Simulation summary

compound & system & functional & remark & dissociation energy D_0 [eV] \\
\hline
gas-phase dissociation MgCp(OSiMe3)⁻ → Mg(OSiMe3)⁻ + Cp & - & ωB97M-V//ωB97X-D3(BJ) & not checked against measurements & 2.23 \\
gas-phase dissociation Cu(OH)(iPr-amd)⁺ → Cu(OH)⁺ + iPr-amd & iPr-amd: N,N'-diisopropylacetamidinato & ωB97M-V//ωB97X-D3(BJ) & not checked against measurements & 4.68 \\
gas-phase dissociation WOCl4(thf)⁺ → WOCl3(thf)⁺ + Cl & thf: tetrahydrofuran & ωB97M-V//ωB97X-D3(BJ) & not checked against measurements & 0.47 \\
gas-phase dissociation Zr(NHMe)(NMe2)3⁺ → Zr(NHMe)(NMe2)2 + NMe2⁺ (rearranged) & - & ωB97M-V//ωB97X-D3(BJ) & not checked against measurements & 2.71 \\
gas-phase dissociation SiCl3(hfac)⁻ → SiCl2(hfac) + Cl⁻ & hfac: hexafluoroacetylacetonato & ωB97M-V//ωB97X-D3(BJ) & not checked against measurements & 1.72 \\
gas-phase dissociation MgCp(OSiMe3)⁺ (rearranged) → Mg(OSiMe3)⁺ (rearranged) + Cp & - & ωB97M-V//ωB97X-D3(BJ) & not checked against measurements & 1.99 \\
gas-phase dissociation Te(tBu)Cl⁺ → Te(tBu) + Cl⁺ & - & ωB97M-V//ωB97X-D3(BJ) & not checked against measurements & 7.72 \\
the gas-phase dissociation Si(allyl)(OMe)3⁺ → Si(allyl)(OMe)2⁺ (rearranged) + OCH3 & - & ωB97M-V//ωB97X-D3(BJ) & not checked against measurements & 2.77 \\
the gas-phase dissociation CrO2(NEtMe)2⁻ → CrO(NEtMe)2 + O⁻ & - & ωB97M-V//ωB97X-D3(BJ) & not checked against measurements; the double hybrid and the other functionals disagree & 5.31 \\
gas-phase dissociation GeF(hmds)⁺ → GeF + hmds⁺ (rearranged) & hmds: bis(trimethylsilyl)amido & ωB97M-V//ωB97X-D3(BJ) & not checked against measurements & 1.20 \\
gas-phase dissociation Te(OiPr)2⁻ → Te(OiPr)⁻ + OiPr & - & ωB97M-V//ωB97X-D3(BJ) & not checked against measurements & 1.72 \\
gas-phase dissociation PtCpMe3⁻ (rearranged) → PtCpMe2⁻ + CH3 & - & ωB97M-V//ωB97X-D3(BJ) & not checked against measurements & 0.91 \\